According to DFT-PBEsol, neodymium-doped HfO2 in the polar Pca2_1 phase, Nd on 6.25% of cation sites with compensating V_O on 1.56% of O sites (zero stress, single Hf30Nd2O63 SQS, homogeneous polarization switching via the tetragonal phase) (remark: not checked against measurements; the tetragonal structure is distorted) has a transition-state energy for polarization switching, relative to the initial polar state of 51.1 meV per formula unit, a ΔE between final and initial polarization states, E_final − E_initial, with dopants kept on their original sites of 31.2 meV per formula unit and a spontaneous polarization Ps (half the switched charge along c) of 48.8 μC cm⁻².

According to DFT-PBEsol, Ce-doped Pca21 ZrO2, 12.5% of cation sites, with (010)-layered dopants occupying adjacent cation planes in sequence (Zr28Ce4O64 cell at zero stress, coherent polarization reversal along the Pbcm pathway, O ions moving across the cation planes) (remark: not checked against measurements) has a transition-state energy for polarization switching, relative to the initial polar state of 136.4 meV per formula unit, a ΔE between final and initial polarization states, E_final − E_initial, with dopants kept on their original sites of -0.2 meV per formula unit and a spontaneous polarization Ps (half the switched charge along c) of 72.5 μC cm⁻².

According to HSE06 on r2SCAN+rVV10 geometries, polar orthorhombic (Pca21) Hf0.5Zr0.5O2 with Ce on 6.25% of the cation sites ((001) film at -3% biaxial strain, one quasi-random Hf15Zr15Ce2O64 cell, uniform polarization reversal through the tetragonal structure) (remark: not checked against measurements) has a transition-state energy for polarization switching, relative to the initial polar state of 47.1 meV per formula unit.

According to DFT-r2SCAN, calcium-doped HfO2 in the polar Pca2_1 phase, Ca on 3.12% of cation sites with compensating V_O on 1.56% of O sites ((111) layer under equibiaxial strain of -3%, one Hf31CaO63 special quasi-random cell, domain-wall-free switching through Pbcm with oxygen displaced across the cation layers) (remark: not checked against measurements) has a transition-state energy for polarization switching, relative to the initial polar state of 150.5 meV per formula unit, a ΔE between final and initial polarization states, E_final − E_initial, with dopants kept on their original sites of 1.0 meV per formula unit and a spontaneous polarization Ps (half the switched charge along c) of 66.1 μC cm⁻².

According to DFT-r2SCAN, wurtzite-type AlN with scandium substituted on 33.3% of the cation sites (ε = +2% (biaxial), (0001) film, Al32Sc16N48 SQS supercell, collective wurtzite-to-wurtzite inversion via the layered-hexagonal geometry) (remark: not checked against measurements) has a transition-state energy for polarization switching, relative to the initial polar state of 124.1 meV per formula unit and a ΔE between final and initial polarization states, E_final − E_initial, with dopants kept on their original sites of 1.3 meV per formula unit.

According to DFT (LDA), polar orthorhombic (Pca21) Hf0.5Zr0.5O2 with Si on 6.25% of the cation sites ((001) film at -2% biaxial strain, one quasi-random Hf15Zr15Si2O64 cell, lowest unconstrained path found for polarization reversal in 32 formula units) (remark: not checked against measurements; the path passes a structure below both polar states) has a transition-state energy for polarization switching, relative to the initial polar state of 10.3 meV per formula unit.

At the DFT-r2SCAN level, wurtzite-type Al0.75Sc0.25N with gadolinium substituted on 8.33% of the cation sites (zero stress, single Al32Sc12Gd4N48 SQS, homogeneous polarization switching via the nonpolar h-BN-like phase) (remark: not checked against measurements) shows a transition-state energy for polarization switching, relative to the initial polar state of 150.6 meV per formula unit and a ΔE between final and initial polarization states, E_final − E_initial, with dopants kept on their original sites of 15.2 meV per formula unit.

At the HSE06 on r2SCAN+rVV10 geometries level, FE-phase HfO2 (Pca21) with [Al] = 6.25% of cation sites, compensating [V_O] = 1.56% of O sites and the dopants filling consecutive cation c-planes one by one (mechanically free Hf30Al2O63 cell, single-domain switching, spacer layers turning polar and polar layers nonpolar) (remark: not checked against measurements; may be too low, as this method's own top may lie elsewhere; another path to the same state is lower) shows a transition-state energy for polarization switching, relative to the initial polar state of 39.1 meV per formula unit.

At the HSE06 on r2SCAN+rVV10 geometries level, polar orthorhombic (Pca21) Hf0.5Zr0.5O2 with La on 6.25% of the cation sites and compensating vacancies on 1.56% of the O sites ((111) film at +3% biaxial strain, one quasi-random Hf15Zr15La2O63 cell, lowest unconstrained path found for polarization reversal in 32 formula units) (remark: not checked against measurements) shows a transition-state energy for polarization switching, relative to the initial polar state of 36.8 meV per formula unit.

At the DFT (LDA) level, wurtzite GaN with Ca on 8.33% of the cation sites and Ge on 8.33% of the cation sites (stress-free, one quasi-random Ga40Ca4Ge4N48 cell, uniform polarization reversal through the layered hexagonal structure) (remark: not checked against measurements) shows a transition-state energy for polarization switching, relative to the initial polar state of 406.4 meV per formula unit, a ΔE between final and initial polarization states, E_final − E_initial, with dopants kept on their original sites of 2.8 meV per formula unit and a spontaneous polarization Ps (half the switched charge along c) of 133.1 μC cm⁻².

At the DFT (LDA) level, wurtzite AlN with Mg on 25% of the cation sites and Ti on 25% of the cation sites (stress-free, one quasi-random Al24Mg12Ti12N48 cell, lowest unconstrained path found for polarization reversal in 48 formula units) (remark: not checked against measurements; its saddle is one of uniform reversal) shows a transition-state energy for polarization switching, relative to the initial polar state of 16.7 meV per formula unit.

According to DFT (LDA), wurtzite-type ZnO with magnesium substituted on 66.7% of the cation sites (zero stress, single Mg32Zn16O48 SQS, homogeneous polarization switching via the nonpolar h-BN-like phase) (remark: not checked against measurements) has a transition-state energy for polarization switching, relative to the initial polar state of 15.7 meV per formula unit and a ΔE between final and initial polarization states, E_final − E_initial, with dopants kept on their original sites of -0.3 meV per formula unit.

According to DFT-PBEsol, calcium-doped ZrO2 in the polar Pca2_1 phase, Ca on 3.12% of cation sites with compensating V_O on 1.56% of O sites ((111) epitaxial film, biaxial strain of -2%, alloy modelled by one Zr31CaO63 SQS, spatially uniform switching where the spacer layers turn polar and the polar layers turn into spacers) (remark: not checked against measurements) has a transition-state energy for polarization switching, relative to the initial polar state of 37.7 meV per formula unit, a ΔE between final and initial polarization states, E_final − E_initial, with dopants kept on their original sites of 27.9 meV per formula unit and a spontaneous polarization Ps (half the switched charge along c) of 51.9 μC cm⁻².

According to DFT-PBEsol, polar orthorhombic (Pca21) Hf0.5Zr0.5O2 with Ga on 6.25% of the cation sites, Sc on 6.25% of the cation sites and compensating vacancies on 3.12% of the O sites (stress-free, one quasi-random Hf14Zr14Ga2Sc2O62 cell, uniform polarization reversal with oxygen crossing the cation planes, through Pbcm) (remark: not checked against measurements; a more distorted form of the stress-free polar phase is lower; includes an atom's hop to another site) has a transition-state energy for polarization switching, relative to the initial polar state of 134.8 meV per formula unit, a ΔE between final and initial polarization states, E_final − E_initial, with dopants kept on their original sites of 8.4 meV per formula unit and a spontaneous polarization Ps (half the switched charge along c) of 72.9 μC cm⁻².

According to DFT-PBEsol, cerium-doped HfO2 in the polar Pca2_1 phase, Ce on 6.25% of cation sites ((111)-oriented film at +3% biaxial strain, single Hf30Ce2O64 special quasirandom structure, lowest unconstrained polarization-switching path found for 32 formula units) (remark: not checked against measurements) has a transition-state energy for polarization switching, relative to the initial polar state of 16.3 meV per formula unit.

According to DFT-PBEsol, polar orthorhombic (Pca21) ZrO2 with uncompensated vacancies on 3.12% of the O sites (stress-free, Zr32O62 cell, uniform polarization reversal through the tetragonal structure) (remark: not checked against measurements) has a transition-state energy for polarization switching, relative to the initial polar state of 44.3 meV per formula unit, a ΔE between final and initial polarization states, E_final − E_initial, with dopants kept on their original sites of 0.2 meV per formula unit and a spontaneous polarization Ps (half the switched charge along c) of 56.8 μC cm⁻².

At the DFT (LDA) level, polar orthorhombic HfO2 (space group Pca2_1) with 12.5% of the cations replaced by Ga and 12.5% by Nb (σ = 0, Hf24Ga4Nb4O64 SQS (one configuration), lowest path found for P reversal of 32 f.u., no constraint on the path) (remark: not checked against measurements; the saddle is unconfirmed) shows a transition-state energy for polarization switching, relative to the initial polar state of 16.2 meV per formula unit.

According to DFT-PBEsol, Al,Ce-codoped polar orthorhombic (Pca2_1) ZrO2 with Al on 6.25% and Ce on 3.12% of the cation sites and compensating vacancies on 1.56% of the O sites (zero stress, single Zr29Al2CeO63 SQS, homogeneous polarization switching via Pbcm, O ions crossing the cation planes) (remark: not checked against measurements) has a transition-state energy for polarization switching, relative to the initial polar state of 134.7 meV per formula unit, a ΔE between final and initial polarization states, E_final − E_initial, with dopants kept on their original sites of 22.1 meV per formula unit and a spontaneous polarization Ps (half the switched charge along c) of 76.8 μC cm⁻².

According to HSE06 on r2SCAN+rVV10 geometries, wurtzite-type Al0.67Sc0.33N with lutetium substituted on 16.7% of the cation sites (zero stress, single Al24Sc16Lu8N48 SQS, homogeneous polarization switching via the nonpolar h-BN-like phase) (remark: not checked against measurements) has a transition-state energy for polarization switching, relative to the initial polar state of 67.0 meV per formula unit.

According to DFT-PBEsol, non-centrosymmetric orthorhombic ZrO2 (Pca2_1) with a cation-site Y fraction of 12.5%, a compensating O-site vacancy fraction of 3.12% and the dopants filling neighbouring cation sheets one at a time perpendicular to the a direction (Zr28Y4O62 cell at zero stress, coherent polarization reversal along the Pbcm pathway, O ions moving across the cation planes) (remark: not checked against measurements; the polar phase is strongly distorted; includes an atom's hop to another site) has a transition-state energy for polarization switching, relative to the initial polar state of 146.5 meV per formula unit, a ΔE between final and initial polarization states, E_final − E_initial, with dopants kept on their original sites of 13.0 meV per formula unit and a spontaneous polarization Ps (half the switched charge along c) of 68.1 μC cm⁻².

At the HSE06 on r2SCAN+rVV10 geometries level, the polar o-phase of HfO2 (space group Pca2_1) doped with Mo at 12.5% of cation sites and charge-balanced by vacancies on 6.25% of cation sites (zero stress, single Hf26Mo4O64 SQS, homogeneous polarization switching via the tetragonal phase) (remark: not checked against measurements; the tetragonal structure is distorted) shows a transition-state energy for polarization switching, relative to the initial polar state of 82.9 meV per formula unit.

At the DFT-r2SCAN level, wurtzite-type GaN with scandium substituted on 8.33% of the cation sites ((0001)-oriented film at 0% biaxial strain, single Ga44Sc4N48 special quasirandom structure, lowest unconstrained polarization-switching path found for 48 formula units) (remark: not checked against measurements) shows a transition-state energy for polarization switching, relative to the initial polar state of 103.5 meV per formula unit.

According to DFT-r2SCAN, germanium-doped wurtzite AlN (18.8% of the cation sites) with 6.25% compensating cation vacancies (zero stress, single Al36Ge9N48 SQS, homogeneous polarization switching via the nonpolar h-BN-like phase) (remark: not checked against measurements) has a transition-state energy for polarization switching, relative to the initial polar state of 234.8 meV per formula unit, a ΔE between final and initial polarization states, E_final − E_initial, with dopants kept on their original sites of 10.3 meV per formula unit and a spontaneous polarization Ps (half the switched charge along c) of 135.6 μC cm⁻².

At the r2SCAN+rVV10 level, titanium-doped Hf0.5Zr0.5O2 in the polar Pca2_1 phase, Ti on 6.25% of cation sites (biaxially strained (+2%) (111) film, single Hf15Zr15Ti2O64 SQS, coherent polarization reversal through the tetragonal structure) (remark: not checked against measurements) shows a transition-state energy for polarization switching, relative to the initial polar state of 44.4 meV per formula unit, a ΔE between final and initial polarization states, E_final − E_initial, with dopants kept on their original sites of 5.4 meV per formula unit, a spontaneous polarization Ps (half the switched charge along c) of 46.0 μC cm⁻² and a Ps (⊥ film plane) of 26.2 μC cm⁻².

At the DFT (LDA) level, magnesium-doped HfO2 in the polar Pca2_1 phase, Mg on 3.12% of cation sites with compensating V_O on 1.56% of O sites ((111) layer under equibiaxial strain of +1%, one Hf31MgO63 special quasi-random cell, domain-wall-free switching through Pbcm with oxygen displaced across the cation layers) (remark: not checked against measurements) shows a transition-state energy for polarization switching, relative to the initial polar state of 164.2 meV per formula unit, a ΔE between final and initial polarization states, E_final − E_initial, with dopants kept on their original sites of -0.6 meV per formula unit and a spontaneous polarization Ps (half the switched charge along c) of 67.5 μC cm⁻².

According to r2SCAN+rVV10, orthorhombic Pca2₁ ZrO2 ((001)-oriented layer strained biaxially by +3%, whole-crystal polarization flip in which oxygen goes through the planes of metal atoms, by way of Pbcm) (remark: not checked against measurements) has a transition-state energy for polarization switching, relative to the initial polar state of 143.6 meV per formula unit and a spontaneous polarization Ps (half the switched charge along c) of 73.0 μC cm⁻².

At the DFT-r2SCAN level, Sc-doped wurtzite GaN with Sc on 33.3% of cation sites, confined to alternate (0001) planes (unstressed, Ga32Sc16N48 simulation cell, polarization switching of 48 f.u. along the lowest unconstrained path identified) (remark: not checked against measurements) shows a transition-state energy for polarization switching, relative to the initial polar state of 82.8 meV per formula unit.

According to DFT-PBEsol, wurtzite AlN with Sc on 25% of the cation sites (stress-free, one quasi-random Al36Sc12N48 cell, lowest unconstrained path found for polarization reversal in 48 formula units) (remark: not checked against measurements) has a transition-state energy for polarization switching, relative to the initial polar state of 71.4 meV per formula unit.

According to DFT (LDA), polar o-phase Hf0.5Zr0.5O2 (Pca2_1) doped with Y on 6.25% of cation sites, with 1.56% of the O sites vacant for charge compensation and a further 1.56% vacant uncompensated (σ = 0, Hf15Zr15Y2O62 SQS (one configuration), lowest path found for P reversal of 32 f.u., no constraint on the path) (remark: not checked against measurements; its saddle is one of uniform reversal; a path that begins at a vacancy wasn't tried) has a transition-state energy for polarization switching, relative to the initial polar state of 28.0 meV per formula unit.

According to DFT-PBEsol, polar orthorhombic (Pca21) HfO2 with La on 12.5% of the cation sites and Ta on 12.5% of the cation sites (stress-free, one quasi-random Hf24La4Ta4O64 cell, uniform polarization reversal through the tetragonal structure) (remark: not checked against measurements; the polar phase is strongly distorted; the tetragonal structure is no minimum here, so the path may pass by others) has a transition-state energy for polarization switching, relative to the initial polar state of 32.6 meV per formula unit, a ΔE between final and initial polarization states, E_final − E_initial, with dopants kept on their original sites of -9.4 meV per formula unit and a spontaneous polarization Ps (half the switched charge along c) of 41.0 μC cm⁻².

At the DFT-PBEsol level, wurtzite AlN with Y on 16.7% of the cation sites ((0001) film at +2% biaxial strain, one quasi-random Al40Y8N48 cell, uniform polarization reversal through the layered hexagonal structure) (remark: not checked against measurements) shows a transition-state energy for polarization switching, relative to the initial polar state of 235.0 meV per formula unit and a ΔE between final and initial polarization states, E_final − E_initial, with dopants kept on their original sites of 2.6 meV per formula unit.

At the r2SCAN+rVV10 level, FE-phase ZrO2 (Pca21) with [La] = 6.25% of cation sites, compensating [V_O] = 1.56% of O sites and the dopants filling consecutive cation c-planes one by one (mechanically free Zr30La2O63 cell, single-domain switching, spacer layers turning polar and polar layers nonpolar) (remark: not checked against measurements) shows a transition-state energy for polarization switching, relative to the initial polar state of 42.5 meV per formula unit, a ΔE between final and initial polarization states, E_final − E_initial, with dopants kept on their original sites of 13.4 meV per formula unit and a spontaneous polarization Ps (half the switched charge along c) of 49.9 μC cm⁻².